When an H atom (neighbours Ga at 1.56 Å (which has 4 O); nearest O at 2.82 and 2.83 Å) at an O vacancy holding one H (charge 0; as H on metal; the missing O was bonded to 2 Ga and 1 Zn; nearest metals Ga at 1.9 Å, Zn at 2.5 Å, Ga at 2.9 Å, Ga at 3.0 Å and In at 3.6 Å) in amorphous InGaZnO4 is calculated with DFT-r2SCAN (remark: not checked against measurements; a learned potential made the glass; this form is never the stable one in HSE06), the isotropic ¹H hyperfine coupling is 4.2 MHz, the principal ¹H hyperfine value (smallest in size) is 2.8 MHz, the principal ¹H hyperfine value (middle in size) is 3.1 MHz and the principal ¹H hyperfine value (largest in size) is 6.6 MHz.